Crystal	Case	Theory	Remark	Reaction energy Er for occupying the vacant O site from ½Cl2 (charge state going from 0 to +1, electron chemical potential at the CBM, negative if downhill) [eV]	Reaction energy Er for occupying the vacant O site from ½Cl2 (charge state going from +2 to +1, electron chemical potential at the CBM, negative if downhill) [eV]
substitutional chlorine impurity (Cl_O) in low-density (5.53 g cm⁻³) amorphous InGaZnO4	O site with bonds of 1.86 Å to Ga, 1.94 Å to Zn, and 2.32 and 2.40 Å to In before substitution	DD-PBE0	a learned potential made the glass; not checked against measurements; one site in one model; a lower form of another sort isn't counted	-1.11	-2.17